Simulation summary

Within scalar-relativistic CCSD(T), the Ne + I system (two neutral atoms in free space) (lowest electronic state found, classical scattering by the repulsive part of the potential, by centre-of-mass energy) (remark: not checked against measurements) is found to have a momentum transfer cross-section σmt at a collision energy of 100 eV of 3.50 Å², a momentum transfer cross-section σmt at a collision energy of 300 eV of 2.13 Å², a momentum transfer cross-section σmt at a collision energy of 1000 eV of 1.05 Å² and a momentum transfer cross-section σmt at a collision energy of 3000 eV of 0.489 Å². A hydrogen interstitial defect in rutile (TiO₂) (charge 0, spin 1/2, about C1 symmetry, nucleus: Ti with 6 O at 1.91 to 2.00 Å, 3.5 Å from the atom with the most spin) was studied in hybrid DFT (HSE06) (remark: hardly checked against measurements for such a metal; the orbital term is left out, and may be large), where its titanium-47 axial hyperfine parameter b, defined by A∥ = a + 2b equals -0.53 MHz. Within B3LYP-D4/C-PCM, the third transition state in the aqueous cleavage of the Hf-N bond of Hf(OH)3-NH2 (a cluster model of the oxidised surface of a nitride of Hf) by HF2⁻ (3 further explicit waters, etchant at 1 mol/L, a path on which the metal first binds the new group; at this point: Hf-N breaks) is found to have a Hf–N(leaving group) distance of 3.205 angstrom and a magnitude of the imaginary wavenumber of 90 cm-1. the gas-phase reaction MoCl5(NMe3) → MoCl5 + NMe3 was studied in PBE0-D3(BJ) (remark: this method missed its lab check), where its BDE_298 equals 81.7 kJ mol⁻¹ and its entropy change of the reaction at 298 K and 1 bar equals 167 J/(mol K). The carbon-nitrogen pair (Cᵢ–N_Si) in Si (charge -1, C1 symmetry, local vibrational mode: the 3rd highest of 5) was studied in RPBE at r2SCAN's lattice, where its harmonic mode frequency ω (64-site supercell, Brillouin zone sampled at one point) equals 662 cm-1. the D022 Al3Nb(112) / 7.3 Cl atoms per nm² / D022 Al3Nb(112) junction (listed from the bottom up, close-packed rows parallel, the two leads twinned) was studied in r2SCAN + Landauer transport (remark: this method missed its lab check on sharp joins of pure metals; an idealized interface; sensitive to the cell, as the crystal has few channels), where its specific resistance (resistance × area) equals 31.3 fΩ m², its mean reflection coefficient for electrons equals 75.9 % and its Landauer conductance divided by cross-sectional area equals 0.02423 ×10¹⁵ S/m². A C atom (in C9H27N3Sn; bonded to H, 2 C and Sn) of reacted Sn(iPr)(NMe2)3 (turned into C9H27N3Sn (with H2 from the slab, on O)) on SiO₂(101) (α-cristobalite, single SiOH: 4.9 nm⁻²) (coverage 0.61 per nm²) was studied in PBEsol ΔSCF on r2SCAN+rVV10 geometries (remark: its lab check passed, but had no case like this; other products may be lower), where its EB(C 1s) (adsorbate-free surface E_vac = 0, calibrated to one experimental line) equals 290.51 eV. Within PBE0-D3(BJ) on r2SCAN+rVV10 geometries, the reaction Si-C + NH3 → Si-NH2 + H-C of one molecule with one Si-C bond in non-crystalline silicon oxycarbide containing 9 atom % C but no H (simulation cell Si₄₂C₁₀O₆₄) (at one 2.05 Å bond picked for a low transition state, with the attacked Si bonded to 2 O and 2 C, and the leaving C to 4 Si at angles of 100°, 101° and 113° to the bond) (remark: barely checked against measurements; the glass is a bond-switching model; probably about 0.2 eV too low, to judge by coupled cluster on molecules) is found to have a ΔE‡ (relative to the separated gas molecule and glass) of 0.27 eV and an activation barrier ΔE‡ referenced to the molecule's most stable precursor state at the bond of 0.96 eV. Within LAK + Landauer transport, Cu substituting for Al at the (101)[010] symmetric tilt grain boundary in θ-CuAl2 (4.34 solute atoms per nm²) (remark: the same calculation in r2SCAN missed its lab check on pure metals' clean boundaries; a lower structure of the clean boundary exists; may not be converged) is found to have a solute-induced increase in specific grain boundary resistance of -0.050 fΩ m², a specific resistance (resistance × area) of 0.627 fΩ m², a mean reflection coefficient for electrons of 37.5 % and a Landauer conductance divided by cross-sectional area of 0.5983 ×10¹⁵ S/m². [Pt(H₂O)₄]²⁺ + C₃H₄N₂ ⇌ [Pt(C₃H₄N₂)(H₂O)₃]²⁺ + H₂O in water (ligand, in any protonation state: imidazole) was studied in ωB97M-V/SMD//B3LYP-D4 with 12 explicit outer waters plus a DLPNO-CCSD(T) correction found without them (remark: the same calculation in ωB97M-V/SMD missed its lab check; the method's mean absolute error on like measurements is 2.3 log units), where its log10 K_assoc at T = 25 °C equals 12.5. A zirconium-on-zinc substitution in ZnInGaO₄ [R3m] (ordered model, charge +2, no free-carrier scattering, 1e20 defects/cm³) was studied in r2SCAN + T-matrix and Boltzmann transport (remark: this method missed its lab check on dopants that give free carriers; the defect's scattering is probably a little low; the real, disordered material conducts heat much less well), where its lattice thermal conductivity perpendicular to the c axis at 300 K equals 23.8 W/(m·K) and its κL ∥ c at 300 K equals 18.0 W/(m·K). Within r2SCAN on HSE06 geometries, the vacancy-germanium pair (V_C–Ge_Si) in 4H-SiC (4H polytype, charge +1, spin 1/2, on the hexagonal site of Si and the quasi-cubic site of C, about Cs symmetry, nucleus: Si with 3 C at 1.85 to 1.90 Å, with the most spin, mean of 2 alike) is found to have a N↑ − N↓ in the atom's Voronoi cell of 0.164 electrons. Within rev-vdW-DF2, Ir(cyclo[CCHCHCHCH])(cod) adsorbed on Ir(111) (cod: 1,5-cyclooctadiene) (remark: this method missed its lab check) is found to have an E_f [reference phases: Ir(s), CH₄(g), H₂(g)] of 10.80 eV. Within ωB97X-D3(BJ), the gas-phase oxidative addition of NH₃ to RhCl₃ to form RhH(NH₂)Cl₃ (remark: a ground state's spin is unsure) is found to have a Hirshfeld partial charge on the Rh atom of the first reactant of 0.47 e. The etch step *Al + *Cl → AlCl(g) (the Al is an adatom, and takes Cl from the terrace) on NiAl(110) at a terrace Cl density of 1.1 per nm² (0.92 nm² cell) was studied in r2SCAN+rVV10, where its Al-Cl separation at the saddle point (bond formed in the reaction) equals 2.98 angstrom, its r(Al-Cl) at the TS, bond broken equals 3.30 angstrom, its Ni-Cl interatomic distance at the saddle point, shorter of two bonds the reaction breaks equals 2.57 angstrom, its Ni-Cl distance at the transition state, a bond that the reaction breaks, longer of two equals 4.51 angstrom and its lower bound on the magnitude of the transition-state imaginary frequency equals 97 cm-1. Within DFT (r2SCAN), wurtzite GaN doped with 29.2% Sc on the cation sites (stress-free, one quasi-random Ga34Sc14N48 cell) is found to have an a lattice parameter of 3.288 angstrom and a unit-cell parameter c of 5.210 angstrom. Hf₀.₅Zr₀.₅O₂ (polar orthorhombic Pca2₁) doped with La on 6.25% of the cation sublattice and charge-balanced by vacancies on 1.56% of O sites ((111) film at 0% biaxial strain, one quasi-random Hf15Zr15La2O63 cell, uniform polarization reversal with the polar and spacer layers swapping roles) was studied in DFT (r2SCAN) (remark: not checked against measurements), where its energy difference between the reversed and initial states at fixed dopant positions equals 26.7 meV per formula unit and its Psp (half the switching charge along c) equals 44.3 μC cm⁻². O(ads) on Ru(0001) predosed with O to 5.0 atoms per nm² (1.59 nm² cell) was studied in rev-vdW-DF2 (remark: this method missed its lab check on clean surfaces), where its energy of formation from H₂O(g) and H₂(g) equals -0.08 eV. Within ωB97M-V//ωB97X-D3(BJ), O⁻ formation from gaseous HCOOH by electron-induced ion-pair dissociation, leaving HOCH⁺ (parent molecule: formic acid) (remark: not checked against measurements) is found to have a minimum energy thermochemically required for the reaction at 0 K of 14.90 eV. EtCOOH adsorbed on β-Si3N4(0001) with 6.0 F and 6.0 NH per nm² (coverage 0.67 per nm², intact) was studied in ωB97M-V//r2SCAN+rVV10 (remark: not checked against measurements), where its E_slab+ads − E_slab − E_ads,free equals -0.76 eV. the elementary step RuH(PF₃)₂* → RuH(PF₃)* + PF₃* on the Ru/Si-terminated (110) surface of RuSi in the CsCl structure type was studied in optB88-vdW//rev-vdW-DF2 (remark: the same calculation in rev-vdW-DF2 missed its lab check), where its activation barrier relative to the adsorbed reactant equals 0.97 eV. Within PBE0-D3(BJ)/SMD//B3LYP-D4 with no outer waters, the aqueous conversion of [VCl(OH)(H2O)4]⁺ (octahedral, triplet) to [VCl(OH)(H2O)3]⁺ (trigonal bipyramidal, triplet) (balanced by liquid water) (remark: not checked against measurements) is found to have a standard free energy change ΔG° at 25 °C of 17.4 kJ mol⁻¹. Within ωB97X-D3(BJ), the transition state of the gas-phase reaction Al(CH3CH(CH3)O)(CH3)2 + Si(NH2)4 → Al(NHSi(NH2)3)(CH3CH(CH3)O)(CH3) + CH4 (singlet path; second reactant: a molecular model of an amino group; surface modeled: silicon nitride) is found to have a length of the forming H–C bond of 1.43 angstrom and a H–C Mayer bond order (forming bond) of 0.44. Within r2SCAN+rVV10, bis(cyclopentadienyl)cobalt adsorbed on a full inhibitor layer of acetic acid (bound by AcOH → C2H3O2* + ½ H2; 6.7 per nm²), less one molecule per cell, on bare Cu(111) (1.48 nm² cell) is found to have a minimum interatomic distance between H of the adsorbed molecule and O of the inhibitor layer of 2.20 angstrom, a z(Co, precursor) − z(top heavy atom, undisturbed layer) of 1.7 angstrom and a net QTAIM (Bader) charge of the adsorbed species of 0.39 e.